First-principles data

At the RPBE on r²SCAN geometries level, Mo impurity in orthorhombic RhSi (Pnma, orthorhombic) (rich limits from the elemental reference phases or the onset of spontaneous vacancy formation, neglecting secondary compound phases) (remark: the same calculation in r2SCAN missed its lab check; this route is in doubt) shows a Q (V_Rh mechanism, equilibrium, Rh-rich, from the most stable site) of 5.11 eV and a Si-rich equilibrium activation enthalpy of diffusion via V_Rh, with its most stable site as the zero of energy of 3.47 eV.
At the PBEsol on r²SCAN geometries level, W impurity in cubic RhAl (Pm-3m, cubic) (rich limits from the elemental reference phases or the onset of spontaneous vacancy formation, neglecting secondary compound phases) (remark: the same calculation in r2SCAN missed its lab check) shows a Q (V_Rh mechanism, equilibrium, Rh-rich, from the most stable site) of 7.09 eV, a Rh-rich equilibrium activation enthalpy of diffusion via V_Al, with its most stable site as the zero of energy of 3.31 eV, an Al-rich equilibrium activation enthalpy of diffusion via V_Rh, with its most stable site as the zero of energy of 3.71 eV and a Q (V_Al mechanism, equilibrium, Al-rich, from the most stable site) of 7.67 eV.